BaY2MgO5 in Immm by HSE06 with spin-orbit coupling where it matters, over all directions -> electron band mass 0.74 m0
rhombohedral CaSnO3 in R-3 by HSE06 with spin-orbit coupling where it matters, over all directions -> electron band mass 0.39 m0
orthorhombic YScS3 in Pnma by r2SCAN, without spin-orbit coupling, over all directions -> electron band mass 1.35 m0
rhombohedral GeAs2S6 in R3 by r2SCAN+rVV10, without spin-orbit coupling, over all directions -> electron band mass 0.30 m0